Calculated properties

- tetragonal Sc<sub>5</sub>Cu<sub>4</sub>Al(1 0 1) surface (No. 123), 12.6 Å thick layer: PET-MAD-S 1.6 (machine-learned potential) surface formation energy 1.78 J/m^2